Simulation summary

With transition-state theory on ωB97M-V//r2SCAN+rVV10 (no better than guessing on published processes), we obtain for the initial uptake of SiH3Cl with no inhibitor on (100)-oriented Ge substrate (2×1, every dimer atom bonded to one H) relative to an amorphous SiO<sub>2</sub> substrate (4.1 OH/nm²) (precursor at 10 Pa) (remark: r2SCAN+rVV10 missed its lab check on sticking probabilities; first steps on ideal surfaces, not a film's selectivity; one patch of a glass that a learned potential made; the slab has a lower form; this approach missed its lab check on selectivity) a log10 of the uptake rate on hydrogen-terminated germanium relative to SiO<sub>2</sub> at 600 °C of -4.6.